DFT results

Ba2Sr3Ga5Sn in P-6m2 | r²SCAN | bulk modulus: 37 GPa
Pd2AuZn6 in P-62m, No. 189 | r²SCAN | bulk modulus: 124 GPa
Y4Ni2In5 in P2/m, No. 10 | r²SCAN | bulk modulus: 69 GPa
La2Cu4GaGe3 in P-4m2, No. 115 | r²SCAN | bulk modulus: 101 GPa
Zr6ZnIn5 in Cmmm, No. 65 | r²SCAN | bulk modulus: 101 GPa
12R-Rb2LiFeF6 | r2SCAN+U | bulk modulus: 46 GPa
KPbLaBr6 in P-31c, No. 163 | r2SCAN+rVV10 | bulk modulus: 16 GPa
Ca3Ag2Zn in P4/mmm, No. 123 | r²SCAN | bulk modulus: 39 GPa
NbCo2B in P21/c, No. 14 | r²SCAN | bulk modulus: 242 GPa
Sc3Ru4Sn in R-3m, No. 166 | r²SCAN | bulk modulus: 166 GPa
MnNiRhPt in Pmmm, No. 47 | r²SCAN | bulk modulus: 201 GPa
W2Cr in Cmcm, No. 63 | r²SCAN | bulk modulus: 301 GPa
AlW2MoO8 in P2/c, No. 13 | r2SCAN+U | bulk modulus: 217 GPa
Sc4BiP2 in Cmcm, No. 63 | r²SCAN | bulk modulus: 83 GPa
Ti5Co6Ni in Immm, No. 71 | r²SCAN | bulk modulus: 162 GPa
Y3Ga3Ge in Imm2, No. 44 | r²SCAN | bulk modulus: 78 GPa